Computed values

an In dangling bond (backed by two P and one O) near the interface of HfO2 on In-terminated InP(001), 0.9 Å into the InP from interface 2, the lower cation-terminated (001) face of InP against HfO2, total charge 0, reaction: In-H → bare In + H in a nearby bond / RPBE + transition-state theory with a kT/h prefactor (remark: one path at one site in one model; the bonds that change differ from those named; not checked against measurements) / log10 of the forward rate constant (s⁻¹) from the ZPE-corrected barrier at 125 °C -6.2 / log10 of the forward rate constant (s⁻¹) from the ZPE-corrected barrier at 400 °C 1.8
a regular O atom near the interface of SiO2 on 4H-SiC(1-100), 1.2 Å into the amorphous SiO2 from interface 2, total charge +1, reaction: H in a bond of the channel → H on the interface's O / r2SCAN + transition-state theory with a kT/h prefactor (remark: one path at one site in one model; the bonds that change differ from those named; not checked against measurements) / log10 of the forward rate constant (s⁻¹) from the ZPE-corrected barrier at 125 °C 3.3 / log10 of the forward rate constant (s⁻¹) from the ZPE-corrected barrier at 400 °C 7.5 / log10 of the ZPE-corrected reverse rate constant in s⁻¹ at 125 °C -10.2 / log10 of the ZPE-corrected reverse rate constant in s⁻¹ at 400 °C -0.5
a Si dangling bond (backed by three Si) near the interface of HfO2 on Si(001), 0.7 Å into the Si from interface 2, the lower (001) face of Si against HfO2, total charge 0, reaction: Si-H → H in one of that atom's back bonds / RPBE + transition-state theory with a kT/h prefactor (remark: one path at one site in one model; the same calculation in HSE06 missed its lab check) / log10 of the forward rate constant (s⁻¹) from the ZPE-corrected barrier at 125 °C -1.1 / log10 of the forward rate constant (s⁻¹) from the ZPE-corrected barrier at 400 °C 4.8
unsaturated bond on a Ga atom bonded to three N atoms, close to the interface of SiO<sub>2</sub> on the polar faces of GaN, 0.7 Å into the GaN from interface 1, the Ga face, (0001), of GaN against SiO2, total charge 0, reaction: Ga• + NH3 → Ga-NH2 + H / r2SCAN + transition-state theory with a kT/h prefactor (remark: one path at one site in one model; the released atom ends up bonded, not free; only one step of a longer route, starting from an intermediate; not checked against measurements) / log10 of the forward rate constant (s⁻¹) from the ZPE-corrected barrier at 125 °C -2.4 / log10 of the forward rate constant (s⁻¹) from the ZPE-corrected barrier at 400 °C 4.1 / log10 of the ZPE-corrected reverse rate constant in s⁻¹ at 125 °C 9.6 / log10 of the ZPE-corrected reverse rate constant in s⁻¹ at 400 °C 11.2
V_O defect in the interface region of SiO<sub>2</sub> on Si(001), 5.9 Å into the amorphous SiO2 from interface 1, total charge 0, reaction: Si-Si + HCl → Si-Cl + H-Si / r2SCAN+rVV10 + transition-state theory with a kT/h prefactor (remark: one path at one site in one model; may include a change elsewhere in the stack; not checked against measurements) / log10 of the forward rate constant (s⁻¹) from the ZPE-corrected barrier at 125 °C -11.0 / log10 of the forward rate constant (s⁻¹) from the ZPE-corrected barrier at 400 °C -1.0 / log10 of the ZPE-corrected reverse rate constant in s⁻¹ at 125 °C -5.1 / log10 of the ZPE-corrected reverse rate constant in s⁻¹ at 400 °C 2.5
a Ga dangling bond (backed by three As) near the interface of Al2O3 on In0.5Ga0.5As(110), 0.8 Å into the In0.5Ga0.5As from interface 2, the lower (110) face of In0.5Ga0.5As against Al2O3, total charge 0, reaction: Ga-H → H in one of that atom's back bonds / RPBE + transition-state theory with a kT/h prefactor (remark: one path at one site in one model; the bonds that change differ from those named; not checked against measurements) / log10 of the forward rate constant (s⁻¹) from the ZPE-corrected barrier at 125 °C -3.6 / log10 of the forward rate constant (s⁻¹) from the ZPE-corrected barrier at 400 °C 3.4 / log10 of the ZPE-corrected reverse rate constant in s⁻¹ at 125 °C 7.9 / log10 of the ZPE-corrected reverse rate constant in s⁻¹ at 400 °C 10.2
O dangling bond (backed by two Hf) near the interface of amorphous HfO<sub>2</sub> on monolayer WS<sub>2</sub>, 1.5 Å into the amorphous HfO2 from interface 2, total charge 0, reaction: O-H → bare O + H on a nearby anion / HSE06+D3(BJ) + transition-state theory with a kT/h prefactor (remark: one path at one site in one model; not checked against measurements) / log10 of the forward rate constant (s⁻¹) from the ZPE-corrected barrier at 125 °C 8.3 / log10 of the forward rate constant (s⁻¹) from the ZPE-corrected barrier at 400 °C 10.4
ordinary Ga–O bond near the interface between the Al<sub>2</sub>SiO<sub>5</sub> film and the GaN(0001) surface, 0.1 Å into the amorphous Al2SiO5 from interface 1, the Ga face, (0001), of GaN against Al2SiO5, total charge 0, reaction: Ga-O + H2 → Ga-H + H-O / r2SCAN + transition-state theory with a kT/h prefactor (remark: one path at one site in one model; not checked against measurements) / log10 of the forward rate constant (s⁻¹) from the ZPE-corrected barrier at 125 °C -2.6 / log10 of the forward rate constant (s⁻¹) from the ZPE-corrected barrier at 400 °C 3.9
an O vacancy near the interface of HfO2/SiO2 on Si0.5Ge0.5(001) strained to Si, 0.3 Å into the Si0.5Ge0.5 from interface 1, the upper (001) face of Si0.5Ge0.5 against SiO2, total charge +1, reaction: Si-H-Si → Si-Si + H on a nearby anion / HSE06 + transition-state theory with a kT/h prefactor (remark: one path at one site in one model; not checked against measurements) / log10 of the forward rate constant (s⁻¹) from the ZPE-corrected barrier at 125 °C -14.0 / log10 of the forward rate constant (s⁻¹) from the ZPE-corrected barrier at 400 °C -2.8
O dangling bond (backed by two Hf) near the interface of amorphous HfO<sub>2</sub> on monolayer MoS<sub>2</sub>, 1.2 Å into the amorphous HfO2 from interface 1, total charge 0, reaction: O-H → bare O + H on a nearby anion / RPBE + transition-state theory with a kT/h prefactor (remark: one path at one site in one model; not checked against measurements) / log10 of the forward rate constant (s⁻¹) from the ZPE-corrected barrier at 125 °C 3.2 / log10 of the forward rate constant (s⁻¹) from the ZPE-corrected barrier at 400 °C 7.4
threefold-coordinated Si atom with one dangling bond and three O neighbours, near the interface between SiO<sub>2</sub> and Si<sub>0.5</sub>Ge<sub>0.5</sub>(001) strained to the Si lattice, 3.6 Å into the amorphous SiO2 from interface 2, total charge 0, reaction: Si-H → bare Si + H on a nearby anion / RPBE + transition-state theory with a kT/h prefactor (remark: one path at one site in one model; the same calculation in HSE06 missed its lab check) / log10 of the forward rate constant (s⁻¹) from the ZPE-corrected barrier at 125 °C -29.9 / log10 of the forward rate constant (s⁻¹) from the ZPE-corrected barrier at 400 °C -12.2 / log10 of the ZPE-corrected reverse rate constant in s⁻¹ at 125 °C -0.2 / log10 of the ZPE-corrected reverse rate constant in s⁻¹ at 400 °C 5.4
near-interface N dangling bond with mixed back bonds (two Al, one Ga) for SiO<sub>2</sub> on polar-oriented Al<sub>0.25</sub>Ga<sub>0.75</sub>N, 0.8 Å into the Al0.25Ga0.75N from interface 2, the N face, (000-1), of Al0.25Ga0.75N against SiO2, total charge 0, reaction: N-H + H′2 → N-H′ + HH′ / HISS + transition-state theory with a kT/h prefactor (remark: one path at one site in one model; not checked against measurements) / log10 of the forward rate constant (s⁻¹) from the ZPE-corrected barrier at 125 °C -8.5 / log10 of the forward rate constant (s⁻¹) from the ZPE-corrected barrier at 400 °C 0.5 / log10 of the ZPE-corrected reverse rate constant in s⁻¹ at 125 °C -8.5 / log10 of the ZPE-corrected reverse rate constant in s⁻¹ at 400 °C 0.5